Calculated properties

CuAgC8As6 (Cm)
functional: r2SCAN+D3(BJ)
formation energy per atom: 0.69 eV/atom

Nb8Ru (I4/mmm)
functional: SG4
remark: doubtful: it includes the strain energy of another functional's geometry
formation energy per atom: -0.11 eV/atom

Gd3YCd12 (P-6m2)
functional: HSE06 hybrid DFT
remark: doubtful: it includes the strain energy of another functional's geometry
formation energy per atom: -0.29 eV/atom

YCu2O4 (I4_1/a)
functional: r2SCAN meta-GGA
formation energy per atom: -1.94 eV/atom

Sr2ZrPbO6 (R3)
functional: DFT (PBEsol)
formation energy per atom: -2.58 eV/atom

CoPtNi6Si8 (Pm)
functional: AM05
remark: doubtful: it includes the strain energy of another functional's geometry
formation energy per atom: -0.63 eV/atom

BaSiP2O8 (C2/m)
functional: HSE06 hybrid DFT
formation energy per atom: -2.79 eV/atom

LaRuAl (C2/m)
functional: r2SCAN meta-GGA
formation energy per atom: -0.50 eV/atom

trinickel silicide (Fm-3m)
functional: r2SCAN meta-GGA
formation energy per atom: -0.35 eV/atom
lab value: Ni3Si (Pm-3m): formation enthalpy = -149 kJ/mol, or -0.386 eV/atom (298 K)

RhPtCu2Al2 (Fmm2)
functional: PET-OMAD-S (machine-learned potential)
formation energy per atom: -0.22 eV/atom

CaSc2Te4 (I422)
functional: MS-B86bl
formation energy per atom: -1.14 eV/atom

Ti6Al2O (Fm-3m)
functional: DFT (PBEsol)
formation energy per atom: -0.90 eV/atom

ScPt2Ga (P4/mmm)
functional: RPA@r2SCAN
remark: doubtful: it includes the strain energy of another functional's geometry
formation energy per atom: -0.98 eV/atom

ZnSnO3 (R-3c)
functional: RPA@r2SCAN
formation energy per atom: -1.80 eV/atom

sphalerite zinc monoselenide, initialized in the R3m phase
functional: r2SCAN meta-GGA
formation energy per atom: -0.85 eV/atom
lab value: formation enthalpy = -38 kcal/mol, or -0.824 eV/atom (298 K)

ZrTiCoSi2 (I-4m2)
functional: SevenNet-l3i5 (machine-learned potential)
formation energy per atom: -0.72 eV/atom

Ga7N2P2As3 (Cm)
functional: DFT (PBEsol)
formation energy per atom: -0.25 eV/atom

Ta8Ru3Cu (P4/mmm)
functional: DFT-LDA
remark: doubtful: it includes the strain energy of another functional's geometry
formation energy per atom: -0.14 eV/atom

SrPt2O6 (P-31m)
functional: DFT-LDA
formation energy per atom: -1.35 eV/atom

Mg2TiVIr2Zn2 (P-4m2)
functional: HSE06 hybrid DFT
formation energy per atom: -0.40 eV/atom

Ta5Al2C3 (R-3m)
functional: r2SCAN meta-GGA
formation energy per atom: -0.65 eV/atom

CaSnS2 (P4/mmm)
functional: RPA@r2SCAN
remark: doubtful: it includes the strain energy of another functional's geometry
formation energy per atom: -1.49 eV/atom

AlYCu2 (Fm-3m)
functional: DFT (PBEsol)
formation energy per atom: -0.36 eV/atom

ScSnCl5 (Immm)
functional: PET-MAD-S 1.6 (machine-learned potential)
formation energy per atom: -1.80 eV/atom